When a Ge dangling bond (backed by three Si) with N in place of the Ge near the interface of SiO2 on relaxed Si0.75Ge0.25(001) (0.6 Å into the Si0.75Ge0.25 from interface 2) is calculated with TASK (remark: one site in one model; shallow levels aren't counted), the sole stable charge state within the Si0.75Ge0.25 band gap is 0.00 e.